DFT results

Ca2Pt4Ge3 (#64) by r²SCAN -> modulus of rigidity 36 GPa, tensile modulus 99 GPa